We ran rev-vdW-DF2 on the dissociation of adsorbed COOH into adsorbed CO2 and H on the Si/Ti-terminated Ti5Si3(0001) surface (remark: this method missed its lab check; the program warned about an electronic state) and found that its activation barrier from the adsorbed reactant is 0.79 eV.

We ran HSE06-D3//r2SCAN+rVV10 on WF6 on OH/H-terminated AlN(10-10), one OH per top Al and one H per top N (coverage 1.08 per nm², reacted: WOF6 (with O from the surface, on Al)) (remark: not checked against measurements; the surface is metastable, as it has a lower form; other products may be lower) and found that its reactive adsorption energy from the gas (negative if exothermic) is -1.47 eV.

We ran RPBE on a cluster of 6 Pt atoms on W(110) precovered with 0.5 ML of O at threefold sites in a (2×1) pattern (lowest form found, unreacted with the surface) (remark: the same calculation in r2SCAN+rVV10 missed its lab check; a larger cell may hold a lower, longer shape; rests on an intact structure that is metastable against reacting with the surface) and found that its binding energy per atom against isolated adatoms (positive if bound) is -0.44 eV, its energy to detach one atom as an isolated adatom is -0.37 eV, its energy per atom relative to the bulk metal is 0.56 eV, its binding energy per atom against free atoms (positive if bound) is 4.27 eV, its energy to split into adsorbed clusters of 4 and 2 atoms is -1.62 eV and its energy to split into adsorbed clusters of 3 and 3 atoms is -3.35 eV.

We ran PBE0-D3(BJ)/SMD//B3LYP-D4 on Si–Si bond breaking by F⁻ attack on SiF3-SiH2OH in water (cluster model for Si) (3 further explicit waters, etchant at 1 mol/L, associative path) (remark: this method missed its lab check) and found that its Gibbs energy of the reactant complex relative to the separated reactants (25 °C) is 6.7 kJ/mol, its Gibbs energy of the first transition state relative to the separated reactants (Si-F forms, 25 °C) is 11.0 kJ/mol, its Gibbs energy of the first intermediate relative to the separated reactants (adduct, 25 °C) is -27.9 kJ/mol, its Gibbs energy of the second transition state relative to the separated reactants (Si-O forms, Si-Si breaks and H transfer, 25 °C) is 63.0 kJ/mol, its Gibbs energy of the second intermediate relative to the separated reactants (with the bond broken and a new group on the center, 25 °C) is 31.6 kJ/mol and its Gibbs energy of the third transition state relative to the separated reactants (4 H transfers, 25 °C) is 34.1 kJ/mol.

When a missing C atom next to antisite Si on the C sublattice (v(C)–Si(C)) in 4H-silicon carbide (P63mc) (on the quasi-cubic site of C and the quasi-cubic site of C, net spin 0 μB at charge +2 and 1 μB at charge +1) is calculated with DFT-r2SCAN (remark: such barriers missed their lab check, and real ones can be far lower), the Marcus capture barrier (electron capture at charge +2) is 0.95 eV, the classical capture barrier from the configuration-coordinate curves (hole capture at charge +1) is 0.08 eV and the Marcus capture barrier (hole capture at charge +1) is 0.05 eV.

We ran DFT-HSE06 on Si on Hf's site next to Si on Hf's site in HfZrO4 (Pc) (polar orthorhombic phase, Hf and Zr in alternate (001) planes, charge +1, spin 1/2, about C1 symmetry, nucleus: Zr with 7 O at 2.05 to 2.66 Å, 2.66 Å from the atom with the most spin) (remark: a lower, rearranged state exists; the isotropic part lacks core polarization) and found that its axial ⁹¹Zr hyperfine coupling b (A∥ = a + 2b) is 0.16 MHz.

We ran optB86b-vdW on r2SCAN geometries on vacancy-mediated Os diffusion in vanadium nitride (P-6m2) (on N's site, paired with a vacancy of N) (remark: the same calculation in r2SCAN missed its lab check) and found that its activation energy of diffusion at a fixed vacancy concentration is 1.87 eV.

We ran r2SCAN+rVV10 on a tetragonal PbTiO3(001) thin film (space group P4mm) with platinum (001) top and bottom electrodes shorted together (17 cation planes thick, ending in PbO, fcc Pt strained to fit the film, abrupt single-domain model, with Ba in place of all the outermost cations at its top interface, polarized away from the top interface, planes counted from the interface that the polarization points away from) (remark: not checked against measurements) and found that its out-of-plane polar cation-anion offset in cation plane 7 is 0.42 Å, its out-of-plane polar cation-anion offset in cation plane 8 is 0.31 Å, its out-of-plane polar cation-anion offset in cation plane 9 is 0.42 Å, its out-of-plane polar cation-anion offset in cation plane 10 is 0.32 Å, its out-of-plane polar cation-anion offset in cation plane 11 is 0.42 Å and its out-of-plane polar cation-anion offset in cation plane 12 is 0.31 Å.

When a Ga atom (bonded to 4 O; 2.88 Å from the defect) at an O vacancy (charge +2; the missing O was bonded to 2 Ga and 1 Zn; nearest metals Ga at 2.5 Å, Zn at 2.7 Å, Ga at 2.7 Å, Ga at 2.9 Å and Ga at 3.1 Å) in amorphous mixed oxide of indium, gallium and zinc in the atomic proportions 1:2:1 is calculated with LAK on r2SCAN geometries (remark: such values missed their lab check; a learned potential made the glass), the quadrupole coupling C_Q of ⁷¹Ga is -10.5 MHz.

When the band of the antisymmetric C-H stretch of CH3 bonded to O (4 modes per cell) at the reacting site after the step O-Hf(OMe)3* → O-HfH(OMe)2* + H2C=O (earlier: Hf(OMe)4 monomer binds at O-H and loses OMe as MeOH) on hydroxylated α-cristobalite SiO2(101) (single silanols, 4.9 OH/nm²) (1.6 nm² cell) is calculated with r2SCAN+rVV10 (remark: the product may have lower forms), the mean length of the stretching bonds is 1.094 Å and the Cartesian force constant between the bond's two atoms (along the bond) is 29.6 eV/Å².

When Ta-site Zr (Zr(Ta)) in tantalum disilicide (P6222) is calculated with RPBE on r2SCAN geometries (remark: not checked against measurements), the solution energy (against bulk Zr and bulk Ta) is -0.20 eV.

When an O atom (bonded to 4 In at 2.14 to 2.25 Å) in amorphous indium gallium oxide with an atomic In:Ga ratio of 2:1 (defect-free, quenched sample 6) is calculated with r2SCAN with semicore states (remark: such values missed their lab check; a learned potential made the glass; the sign means little, as η is near 1), the quadrupole coupling C_Q of ¹⁷O is 1.87 MHz.